Computed values

At the DFT-HSE06 level, hydrogen interstitial near the heterointerface of an amorphous ZrO2 film on amorphous Al2O3 (3.3 Å into the amorphous ZrO2 from interface 1, bonded to 1 O at charge +1, bonded to 2 Zr at charge -1) (remark: one site in one model; a metastable level; this method missed its lab check; includes rebonding) shows a vertical level above valence band of amorphous ZrO2 (charge 0 to -1) of 4.13 eV, a relaxation energy after the vertical transition (charge 0 to -1) of 2.19 eV, a vertical level above valence band of amorphous ZrO2 (charge -1 to 0) of 0.36 eV, a relaxation energy after the vertical transition (charge -1 to 0) of 1.58 eV and a mass-weighted displacement ΔQ between the charge states (0/-1) of 7.4 amu^½ Å.